PET-OMat-S+D3(BJ) (machine-learned potential) predicts that Cd5S2Te3 (Imm2, #44) has a ΔHf of -0.46 eV atom⁻¹.
DFT (PBEsol) predicts that C15 Cr2Ta has a D(E) averaged from about 0.4 eV below to about 0.4 eV above EF of 1.059 states/eV per atom.
MACE-MPA-0 (machine-learned potential) gives a Sb-on-Nb substitution (SbNb) (next to 2 C and 4 N) in Nb3TiC2N2 (I4/mmm, #139) (1 out of 12) a ΔE_sub of 5.02 eV.
HSE06@PBE predicts that Ga2AlPAs2 (Imm2) has a calculated minimum vertical band gap of 1.942 eV.
MACE-MPA-0 (machine-learned potential) predicts that CaLaInGa (F-43m) has a ΔHf of -0.51 eV atom⁻¹.
r2SCAN meta-GGA predicts that YCaSe2 (R-3m, #166) has a D(E) averaged from about 0.4 eV below to about 0.4 eV above EF of 0.364 states/eV per atom.
r2SCAN meta-GGA gives a N-on-S substitution (NS) in Cr2Ba3S6 (R-3c, #167) (1 out of 24) (remark: not the ground state; doubtful: a label or description may not fit the structure that was computed) an average distance from the impurity site to the 2 nearest atoms of 2.191 Å.
optB88-vdW gives RuNiCaGe2 (I-4m2, #119) a D(E) averaged from about 0.4 eV below to about 0.4 eV above EF of 0.439 states/eV per atom.
DFT (PBEsol) gives neutral antisite Co on the La sublattice (CoLa) in CoRh2LaB (P4/mmm, #123) (30-atom supercell, elemental reference states) a defect formation energy of 3.62 eV.
DFT (PBEsol) predicts that InPd2Zr2Sb (I-42d, #122) has a ΔHf of -0.76 eV atom⁻¹.
WC gives the (100) facet of SrTe2 (I4/mcm, #140) (10.4 Å thick film) an EA of 3.77 eV.
PET-OMat-S (machine-learned potential) predicts that a N-on-B substitution (NB) in Rh3YB2 (P6/mmm, #191) (1 out of 12) has a ΔE_sub of 2.52 eV.
r2SCAN meta-GGA predicts that the (11-20) facet of Cu5AgCo (R3m, #160) (5.2 Å thick film) (remark: doubtful) has a D(E) averaged from about 0.2 eV below to about 0.2 eV above EF of 0.356 states/eV per atom and a spin polarisation near the Fermi level of -19.46 %.
DFT-LDA gives the (10-11) facet of trigonal lithium hexafluorozirconate (12.6 Å thick film) an EA of 3.59 eV.
HSEsol predicts that an In-on-Al substitution (InAl) (next to 8 Al and 3 Mn) in rhombohedral Al8Mn5 (1 out of 16) has a D(E) averaged from about 0.4 eV below to about 0.4 eV above EF of 0.363 states/eV per atom, a spin polarisation near the Fermi level of -21.40 %, a net spin magnetic moment per cell of 34.59 Bohr magnetons and a maximum atom-resolved spin moment of 3.983 Bohr magnetons.
DFT (PBEsol) gives Co2RhFe (I-4m2, #119) a ΔHf of 0.06 eV atom⁻¹.
DFT (PBEsol) gives a Fe-on-Co substitution (FeCo) (next to 9 Co and 3 Cu) in Cu3Ag5Co4 (P3m1, #156) (doped with 25% iron) a D(E) averaged from about 0.4 eV below to about 0.4 eV above EF of 0.714 states/eV per atom, a spin polarisation near the Fermi level of -53.76 %, a net spin magnetic moment per cell of 7.629 Bohr magnetons and a maximum atom-resolved spin moment of 2.593 Bohr magnetons.
r2SCAN meta-GGA gives a (110) film of Ba4Mg5Y (about 12 Å thick (on the ordered crystal's own axes), with Sr for the outermost Ba) a calculated electronic band gap of 0.00 eV.
rev-vdW-DF2 gives CoMg (Fd-3m, #227) a D(E) averaged from about 0.4 eV below to about 0.4 eV above EF of 1.068 states/eV per atom, a spin polarisation near the Fermi level of -43.51 % and a maximum atom-resolved spin moment of 1.443 Bohr magnetons.
DFT (PBEsol) predicts that Tl2TeCl4Br2 (I4/m, #87) has a direction-averaged hole mass mh (harmonic mean) of 2.204 m0.
DFT (PBEsol) gives a neutral Rb vacancy (VRb) in PbCdRb2 (Cmcm, #63) (32 atoms/cell) (remark: doubtful: the moment doesn't fit the electron count, so bands are partly filled on this k-mesh) a calculated HOMO-LUMO gap of 0.000 eV.
DFT (PBEsol) gives neutral antisite Ni on the Ti sublattice (NiTi) in ZnNi9Ti2 (P4/mmm, #123) (48 atoms/cell) a spin polarisation near the Fermi level of -24.91 %.
DFT (PBEsol) predicts that a Zr-on-La substitution (Zr(La)) in lanthanum vanadite (LaVO3) (R-3c, #167) (1 out of 6) (remark: not the ground state) has an a-axis length of 5.449 Å, a c of 13.54 Å, an average distance from the impurity site to the 3 nearest atoms of 2.091 Å and a relative change in volume per atom of -0.670 %.
v2-sregTM gives a slab cut parallel to the (110) plane of In3Hf5 (~11 Å slab cut parallel to {100} of the cubic parent structure, with Sn occupying the outermost In sites) a D(E) averaged from about 0.2 eV below to about 0.2 eV above EF of 0.899 states/eV per atom.